Compound	Symmetry	System	Method	Result
C10H10O4S2	P-1	at 2 GPa	HSE06+D3	mean electron effective mass 1.37 m_e
rhombohedral YScCO	R-3m	-	r2SCAN meta-GGA	bulk modulus 141 GPa